Relaxed structures from a DFT study of these cases:
- C on Si's site with added F near the interface of SiO2 on the polar faces of 4H-SiC
- C on Si's site near the interface of SiO2 on the polar faces of 4H-SiC

They can include metastable forms and reference structures, such as a clean host or a free molecule. Learned potentials proposed many of the starting structures, and made any amorphous part.

A periodic cell (C92FH8O63Si119, charge -1), relaxed in r2SCAN:
283
Lattice="11.0972 0 0 -0.4268 11.089 0 -0.8096 0.6209 25.9901" pbc="T T T"
C 4.043 4.595 0.495
C 4.921 1.593 0.64
C 3.17 7.586 0.64
C 7.957 0.993 0.737
C 0.964 5.262 0.729
C 6.152 6.82 0.699
C 8.272 8.984 0.7
C 10.846 0.064 0.758
C 1.874 2.338 0.752
C 10.013 3.005 0.771
C 7.024 3.842 0.758
C 9.177 6.023 0.806
C 0.18 8.245 0.809
C 5.304 9.772 0.792
C 2.312 10.516 0.761
Si 3.611 2.856 1.229
Si 2.742 5.815 1.181
Si 6.589 2.127 1.338
Si 5.722 5.081 1.277
Si 7.032 10.268 1.295
Si 1.452 0.618 1.381
Si 0.597 3.539 1.384
Si 8.733 4.268 1.371
Si -0.234 6.544 1.443
Si 7.849 7.278 1.354
Si 4.882 8.043 1.354
Si 1.891 8.774 1.358
Si 9.979 9.454 1.385
Si 4.03 10.999 1.366
Si 9.63 1.319 1.49
C 2.732 5.806 3.131
C 6.583 2.093 3.218
C 3.601 2.853 3.151
C 8.729 4.3 3.233
C 5.698 5.056 3.159
C 7.873 7.263 3.231
C 4.888 8.025 3.239
C 1.902 8.76 3.244
C 7.035 10.246 3.218
C 4.03 10.989 3.241
C 1.46 0.627 3.257
C 9.6 1.339 3.319
C 0.605 3.573 3.26
C -0.235 6.533 3.295
C 9.995 9.473 3.266
Si 5.293 3.33 3.825
Si 2.327 4.087 3.824
Si 7.409 5.525 3.798
Si 4.433 6.293 3.826
Si 6.17 0.37 3.871
Si 3.178 1.133 3.857
Si 0.202 1.859 3.921
Si 8.287 2.577 3.868
Si 10.427 4.81 3.898
Si 1.475 7.032 3.88
Si 9.569 7.758 3.911
Si 6.61 8.495 3.903
Si 3.609 9.259 3.881
Si 0.616 9.985 3.889
Si 8.727 10.707 3.912
C 7.381 5.468 5.635
C 8.278 2.563 5.735
C 5.284 3.31 5.716
C 2.322 4.097 5.731
C 4.427 6.294 5.719
C 6.179 0.343 5.755
C 3.179 1.129 5.755
C 0.194 1.878 5.792
C 10.402 4.83 5.779
C 1.458 7.043 5.786
C 9.573 7.769 5.799
C 6.649 8.444 5.847
C 3.622 9.255 5.766
C 0.626 10 5.776
C 8.739 10.725 5.783
Si 8.668 4.294 6.315
Si 5.681 5.038 6.331
Si 1.476 0.649 6.406
Si 9.572 1.375 6.385
Si 6.57 2.078 6.367
Si 3.587 2.854 6.383
Si 0.614 3.622 6.383
Si 2.736 5.819 6.396
Si 7.939 7.05 6.415
Si 4.896 8 6.412
Si 1.915 8.774 6.407
Si 10.015 9.514 6.414
Si 4.043 10.982 6.395
Si -0.266 6.561 6.46
Si 7.056 10.22 6.455
C 8.527 4.499 8.147
C 6.547 2.109 8.245
C 5.609 5.024 8.204
C 8.22 6.13 8.239
C 1.488 0.703 8.293
C 9.563 1.491 8.251
C 3.573 2.873 8.28
C 0.607 3.683 8.256
C 2.694 5.852 8.29
C 4.891 7.984 8.277
C 1.942 8.821 8.29
C 10.101 9.633 8.279
C 7.103 10.341 8.311
C 4.05 11.006 8.287
C -0.328 6.684 8.367
F 7.159 8.126 8.749
Si 9.973 3.252 8.816
Si 6.904 3.835 8.796
Si -0.229 0.27 8.907
Si 7.877 0.954 8.903
Si 4.866 1.645 8.928
Si 1.878 2.433 8.921
Si 3.961 4.6 8.909
Si 0.975 5.409 8.938
Si 6.277 6.624 8.89
Si 3.203 7.565 8.916
Si 0.245 8.373 8.922
Si 5.367 9.766 8.904
Si 2.35 10.544 8.918
C 9.296 6.838 9.048
Si 8.552 9.011 9.055
C 9.232 6.286 10.533
C 10.047 3.171 10.678
C 6.987 3.892 10.651
C 7.891 0.978 10.82
C 1.907 2.458 10.83
C 4.037 4.638 10.823
C 1.058 5.396 10.841
C 6.206 6.821 10.794
C 3.211 7.599 10.829
C 0.235 8.38 10.815
C 5.346 9.805 10.823
C 2.352 10.572 10.81
C -0.651 11.344 10.805
C 4.89 1.684 10.86
C 8.359 9.123 10.89
Si 8.747 4.489 10.979
Si 1.491 0.726 11.415
Si 9.594 1.5 11.428
Si 6.62 2.216 11.427
Si 0.6 3.677 11.443
Si 5.779 5.114 11.392
Si -0.231 6.646 11.397
Si 7.921 7.353 11.405
Si 4.937 8.075 11.44
Si 1.934 8.85 11.431
Si 10.061 9.619 11.449
Si 7.049 10.338 11.443
Si 3.607 2.936 11.493
Si 2.775 5.882 11.458
Si 4.053 11.029 11.471
C 8.755 4.464 12.735
C 1.496 0.73 13.279
C 5.825 5.121 13.276
C -0.266 6.605 13.304
C 7.921 7.333 13.303
C 1.908 8.851 13.31
C 10.05 9.63 13.311
C 7.039 10.342 13.341
C 9.598 1.525 13.416
C 6.637 2.237 13.365
C 0.572 3.681 13.404
C 2.799 5.906 13.37
C 4.945 8.096 13.406
C 4.044 11.029 13.404
C 3.596 2.966 13.464
Si 8.374 2.967 13.802
Si 10.203 4.863 13.809
Si 7.648 5.502 13.773
Si 4.572 6.344 13.925
Si 1.442 7.127 13.903
Si 9.616 7.88 13.867
Si 0.65 10.1 13.911
Si 8.745 10.85 13.941
Si 6.192 0.489 13.959
Si 3.184 1.196 13.967
Si 0.238 1.932 13.992
Si 5.363 3.458 13.962
Si 2.258 4.243 14.038
Si 6.679 8.586 13.969
Si 3.588 9.262 14.033
C 8.729 4.454 15.083
H 1.277 7.197 15.351
O 9.553 8.011 15.502
O 6.065 0.505 15.58
O 2.978 1.088 15.607
O 5.523 3.656 15.602
O 4.804 6.202 15.562
O 7.002 8.63 15.61
O 0.709 10.262 15.56
O 8.745 10.593 15.581
O 0.44 1.708 15.663
O 2.006 4.517 15.664
O 3.361 8.986 15.66
Si 8.499 9.077 16.14
Si 1.553 0.604 16.232
H 8.708 4.459 16.17
Si 5.197 4.948 16.52
Si 6.225 0.792 17.142
H 10.394 1.765 17.087
Si 2.412 5.17 17.096
O 2.455 6.787 17.107
Si 3.093 8.284 17.109
O 7.446 1.831 17.331
O 3.893 4.607 17.418
O 6.288 5.313 17.656
O 8.767 9.017 17.712
O 1.662 0.464 17.839
O 4.888 1.485 17.761
O 4.55 8.209 17.798
O 6.088 10.444 17.852
O 10.017 1.556 17.955
O 2.103 9.146 18.065
O 1.51 4.616 18.325
Si 8.611 2.184 18.39
O 8.736 3.807 18.523
Si 5.592 9.106 18.627
O 8.962 6.52 18.695
Si 8.404 8.029 18.932
Si 1.49 10.364 18.939
O 6.792 8.105 19.04
Si 4.563 2.252 19.154
Si 5.891 5.077 19.248
O 2.998 2.634 19.283
O 5.494 3.522 19.421
Si 8.711 5.115 19.48
Si 1.885 3.735 19.646
H 4.842 5.974 19.723
O 0.083 10.045 19.664
O 8.166 1.477 19.782
O 4.875 9.602 19.974
O 7.236 5.271 20.132
O 0.526 3.03 20.184
O 2.519 10.704 20.168
O 4.974 1.207 20.31
O 9.057 8.619 20.275
O 9.805 4.903 20.645
Si 4.071 10.801 20.672
Si -0.993 9.715 20.825
O 2.436 4.679 20.874
Si 8.675 1.188 21.284
Si -0.516 3.63 21.287
O 9.268 11.014 21.317
O 9.524 2.504 21.724
O 1.048 6.718 21.753
O -0.238 9.032 22.087
O 7.36 0.943 22.22
Si 1.653 5.269 22.173
O 4.526 10.684 22.223
O 0.414 4.235 22.491
Si 0.183 7.639 22.769
Si 5.634 11.523 23.078
O 9.961 6.779 23.203
O 2.533 5.526 23.503
O 5.23 1.567 23.846
O 8.844 4.422 24.094
O 1.126 7.903 24.064
O 4.053 3.667 24.208
O 9.772 1.985 24.305
O 5.076 5.947 24.314
O 3.925 8.134 24.271
O 6.663 8.215 24.277
O 2.397 10.078 24.344
O 8.705 10.332 24.328
O 6.163 10.625 24.297
O -0.001 11.185 24.334
O 2.616 1.534 24.358
Si 9.59 5.847 24.47
Si 3.662 5.15 24.609
Si 4.059 2.175 24.753
Si 5.314 7.473 24.827
Si 2.439 8.524 24.784
Si 7.309 9.636 24.839
Si 1.497 11.274 24.912
Si 9.632 11.579 24.887
Si 8.807 3.077 25.04
O 7.461 2.081 25.321
O -0.095 5.639 25.284
O 8.542 6.731 25.346
H 0.976 2.971 25.648
H 6.246 4.444 25.654
H -0.646 8.821 25.704
H 4.47 10.4 25.689

A periodic cell (C92FH8O63Si119, charge -1), relaxed in r2SCAN:
283
Lattice="11.0972 0 0 -0.4268 11.089 0 -0.8096 0.6209 25.9901" pbc="T T T"
C 4.033 4.67 0.516
C 3.137 7.655 0.629
C 10.823 0.159 0.745
C 7.932 1.079 0.73
C 4.91 1.663 0.651
C 0.943 5.335 0.728
C 6.124 6.897 0.69
C 8.248 9.065 0.688
C 1.86 2.42 0.76
C 9.986 3.092 0.778
C 7.005 3.927 0.782
C 9.155 6.105 0.805
C 0.155 8.324 0.793
C 5.271 9.847 0.774
C 2.287 10.589 0.761
Si 3.601 2.93 1.242
Si 2.72 5.888 1.191
Si 5.711 5.167 1.305
Si 7.819 7.357 1.336
Si 4.844 8.116 1.333
Si 7.002 10.359 1.258
Si 1.431 0.699 1.377
Si 6.572 2.212 1.358
Si 0.577 3.616 1.391
Si 8.711 4.357 1.394
Si -0.253 6.62 1.433
Si 1.863 8.844 1.357
Si 9.958 9.547 1.354
Si 4.005 11.072 1.367
Si 9.603 1.407 1.491
C 6.573 2.191 3.242
C 3.596 2.932 3.165
C 5.701 5.15 3.201
C 2.708 5.881 3.153
C 7.834 7.359 3.204
C 4.839 8.102 3.209
C 1.867 8.826 3.249
C 9.973 9.583 3.217
C 7.001 10.354 3.171
C 4.005 11.064 3.241
C 1.442 0.708 3.253
C 9.572 1.437 3.324
C 0.588 3.649 3.268
C 8.71 4.399 3.264
C -0.263 6.611 3.281
Si 2.314 4.156 3.837
Si 4.413 6.373 3.841
Si 9.54 7.872 3.825
Si 6.551 8.613 3.816
Si 6.142 0.467 3.861
Si 3.16 1.21 3.86
Si 0.182 1.932 3.923
Si 8.276 2.684 3.913
Si 5.287 3.423 3.851
Si 10.413 4.888 3.91
Si 7.417 5.636 3.861
Si 1.432 7.098 3.914
Si 3.57 9.332 3.877
Si 0.59 10.066 3.876
Si 8.693 10.799 3.88
C 9.502 7.931 5.649
C 6.142 0.458 5.749
C 5.302 3.414 5.746
C 2.324 4.138 5.738
C 4.412 6.366 5.739
C 6.535 8.62 5.701
C 3.169 1.198 5.758
C 0.179 1.93 5.792
C 8.282 2.692 5.802
C 10.412 4.888 5.795
C 7.436 5.65 5.752
C 3.566 9.318 5.765
C 0.594 10.072 5.761
C 8.684 10.818 5.753
C 1.37 7.082 5.854
Si 7.835 7.417 6.303
Si 1.467 0.698 6.406
Si 9.559 1.439 6.397
Si 6.576 2.174 6.392
Si 3.607 2.914 6.396
Si 0.628 3.654 6.392
Si 5.726 5.144 6.369
Si 2.715 5.844 6.442
Si 10.599 6.661 6.415
Si 4.858 8.088 6.37
Si 1.855 8.821 6.427
Si 9.974 9.61 6.366
Si 6.985 10.319 6.383
Si 4.015 11.041 6.394
Si 8.728 4.423 6.456
C 8.081 7.436 8.134
C 5.808 5.114 8.245
C 9.654 6.891 8.225
C 9.986 9.669 8.242
C 1.503 0.68 8.293
C 9.581 1.403 8.264
C 6.617 2.16 8.271
C 3.66 2.874 8.293
C 0.676 3.543 8.253
C 2.818 5.744 8.309
C 4.947 8.048 8.257
C 1.871 8.824 8.288
C 6.994 10.323 8.272
C 4.043 11.021 8.288
C 8.859 4.412 8.359
F 0.829 6.769 8.673
Si 6.318 6.822 8.848
Si -0.216 0.223 8.906
Si 7.887 0.934 8.915
Si 4.92 1.646 8.941
Si 1.964 2.378 8.93
Si 10.071 3.081 8.874
Si 7.079 3.89 8.865
Si 4.107 4.595 8.92
Si 3.198 7.521 8.895
Si -0.043 8.292 8.894
Si 8.31 9.129 8.857
Si 5.316 9.778 8.908
Si 2.331 10.51 8.908
Si 0.958 5.157 9.071
C 9.698 5.642 9.05
C 9.267 5.961 10.548
C 10.1 3.032 10.74
C 7.022 3.813 10.713
C 6.219 6.8 10.749
C 7.904 0.895 10.829
C 1.948 2.374 10.846
C 4.093 4.576 10.836
C 3.21 7.527 10.811
C 0.167 8.251 10.787
C 8.324 9.027 10.758
C 5.329 9.756 10.814
C 2.345 10.494 10.802
C -0.638 11.245 10.805
C 4.911 1.618 10.874
C 1.1 5.261 10.914
Si 8.781 4.285 11.121
Si 7.965 7.232 11.269
Si 1.501 0.641 11.417
Si 5.82 5.068 11.388
Si -0.236 6.491 11.41
Si 4.933 8.021 11.428
Si 1.898 8.757 11.383
Si 10.028 9.514 11.397
Si 7.044 10.244 11.423
Si 9.616 1.381 11.465
Si 6.633 2.132 11.459
Si 3.641 2.872 11.506
Si 0.637 3.556 11.514
Si 2.813 5.799 11.463
Si 4.041 10.963 11.471
C 8.779 4.295 12.845
C 7.959 7.227 13.215
C 1.503 0.642 13.281
C 5.854 5.054 13.278
C -0.253 6.491 13.315
C 1.899 8.756 13.276
C 10.04 9.529 13.272
C 7.048 10.243 13.317
C 6.647 2.14 13.399
C 2.823 5.822 13.378
C 4.952 8.014 13.382
C 4.045 10.943 13.399
C 9.608 1.413 13.452
C 3.617 2.886 13.477
C 0.596 3.577 13.458
Si 7.675 5.411 13.789
Si 9.628 7.777 13.834
Si 8.383 2.845 13.902
Si 10.227 4.755 13.879
Si 4.589 6.268 13.925
Si 1.454 7.036 13.896
Si 6.703 8.477 13.912
Si 0.646 10.004 13.885
Si 8.751 10.74 13.934
Si 6.194 0.386 13.961
Si 3.193 1.111 13.967
Si 0.248 1.829 14.018
Si 5.381 3.384 13.969
Si 3.584 9.175 14.01
Si 2.284 4.158 14.06
C 8.744 4.385 15.168
H 1.294 7.121 15.344
O 9.559 7.903 15.472
O 0.706 10.165 15.54
O 6.076 0.383 15.584
O 2.987 0.99 15.604
O 5.537 3.6 15.608
O 4.821 6.144 15.564
O 7.015 8.495 15.556
O 3.354 8.901 15.638
O 8.74 10.477 15.57
O 0.446 1.607 15.683
O 2.034 4.441 15.683
Si 8.498 8.957 16.112
Si 1.562 0.5 16.224
H 8.717 4.437 16.253
Si 5.216 4.894 16.525
Si 6.234 0.717 17.138
H 10.417 1.682 17.11
Si 2.432 5.105 17.11
O 2.467 6.721 17.109
Si 3.1 8.218 17.1
O 7.46 1.757 17.303
O 3.916 4.551 17.432
O 4.899 1.431 17.741
O 6.305 5.26 17.662
O 8.75 8.917 17.685
O 4.557 8.159 17.789
O 1.251 11.477 17.83
O 6.093 10.384 17.881
O 10.021 1.489 17.973
O 2.11 9.076 18.06
O 1.529 4.561 18.342
Si 8.61 2.125 18.376
O 8.737 3.747 18.511
Si 5.59 9.042 18.644
O 8.961 6.453 18.691
Si 8.398 7.957 18.928
Si 1.495 10.294 18.935
Si 4.577 2.19 19.14
O 6.787 8.036 19.056
O 3.018 2.587 19.298
Si 5.903 5.01 19.252
O 5.519 3.451 19.414
Si 8.717 5.049 19.476
O 0.073 9.998 19.637
Si 1.904 3.687 19.667
H 4.851 5.9 19.732
O 8.14 1.441 19.769
O 4.866 9.522 19.995
O 7.247 5.202 20.139
O 0.55 2.973 20.205
O 2.515 10.636 20.17
O 4.984 1.131 20.282
O 9.063 8.563 20.258
O 9.821 4.846 20.631
Si 4.067 10.738 20.673
Si 10.091 9.681 20.799
O 2.438 4.645 20.894
Si 8.656 1.154 21.267
Si -0.505 3.58 21.29
O 9.235 10.967 21.284
O 9.528 2.454 21.71
O 1.037 6.693 21.751
O -0.23 9.032 22.065
O 7.338 0.936 22.204
Si 1.642 5.246 22.182
O 4.515 10.662 22.228
O 0.407 4.206 22.498
Si 0.185 7.642 22.753
Si 5.602 11.546 23.066
O 9.948 6.812 23.192
O 2.508 5.521 23.519
O 5.185 1.599 23.805
O 1.127 7.926 24.041
O 8.806 4.496 24.09
O 4.1 3.731 24.241
O 9.727 2.074 24.304
O 5.051 6.026 24.307
O 3.904 8.217 24.265
O 6.644 8.286 24.27
O 2.342 10.14 24.332
O 8.683 10.417 24.321
O 6.137 10.696 24.316
O -0.027 11.288 24.324
O 2.604 1.61 24.373
Si 9.567 5.908 24.472
Si 3.657 5.205 24.625
Si 4.059 2.231 24.757
Si 5.29 7.549 24.819
Si 2.41 8.587 24.773
Si 7.293 9.707 24.833
Si 1.469 11.351 24.911
Si 9.605 11.672 24.879
Si 8.767 3.163 25.045
O 7.408 2.19 25.319
O -0.117 5.7 25.285
O 8.523 6.799 25.343
H 0.968 3.059 25.655
H 6.227 4.536 25.678
H -0.659 8.892 25.688
H 4.42 10.476 25.672

A periodic cell (C92FH8O63Si119, charge -1), relaxed in r2SCAN:
283
Lattice="11.0972 0 0 -0.4268 11.089 0 -0.8096 0.6209 25.9901" pbc="T T T"
C 4.054 4.639 0.5
C 4.931 1.634 0.638
C 3.166 7.631 0.623
C 7.954 1.043 0.74
C 1.88 2.387 0.748
C 0.964 5.306 0.722
C 6.15 6.866 0.699
C 8.269 9.032 0.703
C 2.314 10.571 0.745
C 10.844 0.118 0.761
C 10.005 3.055 0.777
C 7.019 3.89 0.764
C 9.174 6.07 0.803
C 0.176 8.296 0.791
C 5.299 9.817 0.785
Si 3.622 2.897 1.227
Si 2.746 5.858 1.173
Si 5.729 5.131 1.296
Si 4.872 8.088 1.341
Si 1.889 8.83 1.333
Si 7.027 10.322 1.283
Si 1.455 0.669 1.377
Si 6.591 2.177 1.352
Si 0.599 3.583 1.381
Si 8.722 4.32 1.377
Si -0.235 6.591 1.429
Si 7.846 7.324 1.354
Si 9.978 9.505 1.379
Si 4.029 11.046 1.362
Si 9.625 1.372 1.499
C 3.621 2.895 3.142
C 2.742 5.849 3.119
C 6.591 2.152 3.239
C 8.715 4.358 3.237
C 5.719 5.113 3.193
C 7.868 7.32 3.231
C 4.876 8.074 3.224
C 1.902 8.822 3.206
C 7.029 10.309 3.203
C 4.032 11.038 3.239
C 1.464 0.675 3.253
C 9.593 1.396 3.333
C 0.611 3.612 3.252
C -0.234 6.578 3.274
C 9.994 9.528 3.256
Si 5.303 3.387 3.844
Si 2.342 4.12 3.813
Si 4.439 6.342 3.832
Si 1.485 7.095 3.839
Si 6.167 0.43 3.87
Si 3.181 1.181 3.856
Si 0.205 1.901 3.924
Si 8.293 2.647 3.903
Si 10.419 4.845 3.875
Si 7.43 5.596 3.856
Si 9.574 7.808 3.891
Si 6.593 8.564 3.858
Si 3.601 9.309 3.868
Si 0.616 10.033 3.878
Si 8.722 10.758 3.906
C 5.316 3.376 5.745
C 2.375 4.09 5.692
C 10.37 4.83 5.716
C 7.424 5.599 5.746
C 4.452 6.345 5.73
C 1.486 7.148 5.695
C 6.171 0.416 5.763
C 3.185 1.164 5.761
C 0.194 1.891 5.793
C 8.29 2.649 5.796
C 9.564 7.823 5.763
C 6.599 8.552 5.77
C 3.612 9.307 5.765
C 0.616 10.042 5.773
C 8.718 10.767 5.785
Si 1.476 0.672 6.406
Si 9.575 1.409 6.395
Si 6.587 2.141 6.387
Si 3.613 2.888 6.382
Si 0.628 3.628 6.388
Si 8.716 4.397 6.401
Si 5.717 5.112 6.365
Si 2.745 5.855 6.395
Si -0.271 6.569 6.405
Si 7.887 7.302 6.404
Si 4.885 8.06 6.382
Si 1.9 8.805 6.381
Si 10.005 9.538 6.399
Si 7.017 10.272 6.405
Si 4.037 11.022 6.395
F 1.032 5.427 7.087
C 1.482 0.652 8.298
C 9.559 1.422 8.269
C 6.598 2.14 8.271
C 3.611 2.883 8.295
C 0.631 3.54 8.317
C 8.767 4.539 8.315
C 5.727 5.104 8.251
C 7.984 7.208 8.319
C 4.918 8.06 8.278
C 1.883 8.754 8.285
C 10.003 9.562 8.285
C 7.024 10.256 8.296
C 4.033 11.01 8.296
C 2.823 5.859 8.366
C -0.499 6.572 8.37
Si 7.015 3.898 8.849
Si 7.876 0.912 8.921
Si 4.882 1.656 8.943
Si 1.909 2.375 8.947
Si 10.033 3.144 8.881
Si 4.042 4.607 8.946
Si 0.999 5.333 8.934
C 9.135 6.152 8.868
Si 6.197 6.805 8.902
Si 3.208 7.557 8.944
Si 0.13 8.281 8.92
Si 8.319 9.012 8.913
Si 5.316 9.776 8.927
Si 2.317 10.495 8.919
Si -0.671 11.286 8.912
C 9.135 6.106 10.493
C 10.04 3.092 10.739
C 6.971 3.845 10.701
C 7.874 0.92 10.834
C 6.152 6.823 10.799
C 0.184 8.304 10.808
C 8.296 9.047 10.806
C 5.307 9.78 10.835
C 2.32 10.518 10.814
C -0.672 11.278 10.81
C 4.875 1.644 10.877
C 1.909 2.401 10.857
C 4.037 4.597 10.856
C 1.045 5.333 10.852
C 3.187 7.573 10.851
Si 8.724 4.369 11.064
Si -0.282 6.554 11.348
Si 7.882 7.287 11.347
Si 1.468 0.672 11.425
Si 5.764 5.087 11.409
Si 1.887 8.798 11.433
Si 10.009 9.547 11.409
Si 7.018 10.278 11.444
Si 9.582 1.427 11.46
Si 6.598 2.162 11.452
Si 3.599 2.894 11.518
Si 0.599 3.618 11.471
Si 2.756 5.838 11.466
Si 4.894 8.057 11.475
Si 4.016 10.993 11.483
C 8.736 4.379 12.8
C 1.47 0.675 13.289
C 5.81 5.083 13.292
C -0.308 6.538 13.27
C 7.902 7.272 13.262
C 1.869 8.796 13.313
C 10.008 9.567 13.281
C 7.016 10.281 13.337
C 9.576 1.46 13.444
C 6.616 2.181 13.39
C 0.558 3.626 13.432
C 2.776 5.858 13.381
C 4.914 8.054 13.421
C 4.014 10.979 13.412
C 3.58 2.917 13.487
Si 10.189 4.804 13.842
Si 7.631 5.45 13.796
Si 9.588 7.817 13.839
Si 8.353 2.9 13.859
Si 4.545 6.3 13.939
Si 1.4 7.067 13.889
Si 0.609 10.044 13.906
Si 8.72 10.784 13.942
Si 6.165 0.43 13.968
Si 3.158 1.145 13.978
Si 0.217 1.876 14.01
Si 5.345 3.413 13.979
Si 6.66 8.524 13.956
Si 3.55 9.215 14.042
Si 2.242 4.193 14.058
C 8.713 4.415 15.133
H 1.208 7.123 15.337
O 9.534 7.94 15.477
O 6.051 0.433 15.588
O 2.955 1.02 15.614
O 5.508 3.622 15.617
O 4.782 6.166 15.575
O 6.989 8.549 15.594
O 0.661 10.207 15.558
O 8.723 10.519 15.578
O 0.421 1.656 15.677
O 1.997 4.466 15.683
O 3.322 8.945 15.666
Si 8.484 9.001 16.129
Si 1.526 0.542 16.236
H 8.692 4.441 16.22
Si 5.183 4.915 16.535
Si 6.214 0.744 17.147
H 10.392 1.732 17.095
Si 2.397 5.13 17.11
O 2.43 6.747 17.103
Si 3.072 8.241 17.118
O 7.439 1.782 17.321
O 3.881 4.577 17.437
O 6.276 5.282 17.667
O 8.75 8.951 17.7
O 4.878 1.45 17.755
O 4.534 8.168 17.797
O 1.224 11.505 17.841
O 6.072 10.401 17.87
O 10.007 1.522 17.959
O 2.089 9.101 18.081
O 1.498 4.582 18.342
Si 8.598 2.149 18.386
O 8.72 3.771 18.519
Si 5.572 9.061 18.639
O 8.947 6.478 18.701
Si 8.387 7.985 18.937
Si 1.477 10.324 18.948
O 6.775 8.062 19.05
Si 4.555 2.211 19.152
O 2.993 2.6 19.291
Si 5.882 5.035 19.26
O 5.491 3.478 19.421
Si 8.701 5.073 19.485
Si 1.882 3.702 19.663
H 4.833 5.928 19.741
O 0.06 10.015 19.653
O 8.149 1.451 19.778
O 4.847 9.549 19.985
O 7.229 5.226 20.143
O 0.528 2.992 20.203
O 2.501 10.666 20.18
O 4.967 1.158 20.299
O 9.043 8.587 20.272
O 9.803 4.867 20.641
Si 4.056 10.76 20.68
Si 10.086 9.691 20.818
O 2.432 4.651 20.887
Si 8.661 1.166 21.279
Si -0.518 3.601 21.297
O 9.246 10.986 21.307
O 9.517 2.475 21.724
O 1.046 6.7 21.753
O -0.236 9.027 22.075
O 7.344 0.931 22.209
Si 1.648 5.252 22.182
O 4.52 10.661 22.229
O 0.406 4.219 22.498
Si 0.19 7.638 22.761
Si 5.618 11.526 23.072
O 9.959 6.796 23.196
O 2.527 5.517 23.512
O 5.213 1.582 23.816
O 1.141 7.92 24.045
O 8.826 4.461 24.093
O 4.105 3.708 24.219
O 9.753 2.036 24.311
O 5.072 6 24.305
O 3.931 8.192 24.264
O 6.667 8.258 24.278
O 2.375 10.121 24.324
O 8.701 10.383 24.331
O 6.156 10.663 24.312
O -0.007 11.251 24.326
O 2.621 1.589 24.352
Si 9.581 5.88 24.47
Si 3.675 5.183 24.614
Si 4.072 2.211 24.749
Si 5.313 7.521 24.825
Si 2.437 8.569 24.77
Si 7.31 9.678 24.844
Si 1.494 11.33 24.899
Si 9.626 11.633 24.891
Si 8.789 3.125 25.047
O 7.437 2.14 25.326
O -0.101 5.674 25.278
O 8.534 6.769 25.341
H 0.986 3.018 25.643
H 6.229 4.491 25.66
H -0.66 8.875 25.686
H 4.461 10.448 25.683
